First-principles data

F3HTl2 in No. 71 by r2SCAN+rVV10 => formation energy -1.83 eV per atom
Ga8Pt6Zn in No. 148 by DFT-r2SCAN => formation energy -0.65 eV per atom